Simulation summary

An O atom (bonded to 2 In, 1 Ga and 1 Zn; 3.10 Å from the defect) at an O vacancy holding one H (charge -1; as H on metal; the missing O was bonded to 1 In, 1 Ga and 2 Zn; nearest metals Zn at 1.7 Å, Ga at 2.0 Å, Zn at 2.3 Å, In at 2.5 Å and Zn at 3.2 Å) in amorphous InGaZnO4 of low density (4.75 g/cm³) was studied in r2SCAN meta-GGA (remark: not checked against measurements; a learned potential made the glass; it may ionize in a larger cell; metals trap two of the electrons, and in HSE06 such forms are almost never as stable as charge +1; without the cell's charged background, about 0.2 eV higher per unit of positive charge; with the core hole its sign may differ), where its initial-state O 1s binding-energy shift (relative to its element's mean in the defect-free film) equals 0.03 eV and its initial-state O 1s binding-energy shift (relative to the same atom without the defect) equals 0.13 eV.